Calculated properties

We ran r2SCAN on orthorhombic TiW3 in Immm and found that its formation energy per atom is -0.1 eV atom⁻¹.

We ran r2SCAN+rVV10 on Hg3AsBr3 in P-3m1 and found that its volume is 30 Å³ per atom.

We ran r2SCAN+U on CuV5O12 in C2 and found that its compression modulus is 72 GPa.

When orthorhombic Ba3PdIn2 (001) in Pnma is calculated with r2SCAN, the electron work function is 2.6 eV.

When Ti6SiC4 in Cmcm is calculated with r2SCAN+DMFT at 600 K with a fixed double counting, paramagnetic, the energy gap from paramagnetic DMFT is 0.0 eV, the DFT+DMFT mass enhancement factor is 1.12, the Sommerfeld coefficient γ per formula unit from DMFT is 8.5 mJ/(mol K²), the largest unscreened (instantaneous) local moment along one axis within DMFT is 1.55 μB and the maximum persistent local magnetic moment along one axis in the paramagnetic state (DMFT) is 0.09 μB.

When tetragonal CaPbSe2 in P4/mmm is calculated with r2SCAN+rVV10, the D_calc is 6.09 g/cm³, the formation energy ΔEcp relative to the most competing phases is 16 meV atom⁻¹ and the cohesive energy of the solid is 4.17 eV atom⁻¹.

We ran HSE06 on monoclinic BaBS3 in P21/c and found that its computed smallest valence-to-conduction band separation at the same k-point is 3.78 eV.

When the (311) facet of gahnite (zinc aluminate) is calculated with r2SCAN (remark: may be polar), the surface energy is 2.0 J m⁻².

When monoclinic Ra8Sb4O17 in Cm is calculated with HSE06, the computed electronic band gap is 3.1 eV.

When orthorhombic Rb2AlH5 in Pnma is calculated with HSE06, the computed electronic band gap is 4.3 eV.

We ran HSE06 on Sc2TeSe2 in Fddd and found that its computed smallest valence-to-conduction band separation at the same k-point is 0.74 eV.

When tetragonal Hf3SiO8 in I-42m is calculated with HSE06, the computed smallest valence-to-conduction band separation at the same k-point is 6.57 eV and the computed band-gap energy (incl. SOC) is 6.31 eV.

We ran r2SCAN on CsCl-type thorium monoantimonide and found that its D_calc is 10.09 g/cm³, its formation energy ΔEcp relative to the most competing phases is 164 meV atom⁻¹, its cohesive energy of the solid is 5.18 eV atom⁻¹ and its density of states at the Fermi level is 0.50 per eV per atom.

We ran r2SCAN on tetragonal Sr2Cu2CoO2S2 (001) in I4/mmm and found that its surface energy is 0.8 J m⁻².

We ran the RPA on the spins' coupling (on r2SCAN+U's orbitals) on Cu5O2(AsO4)2 in P-1 and found that its energy of antiparallel relative to parallel spins in the random phase approximation is -10 meV per magnetic atom.

When hexagonal Zr5NiSb3 in P63/mcm is calculated with r2SCAN, the formation energy per atom is -0.8 eV atom⁻¹.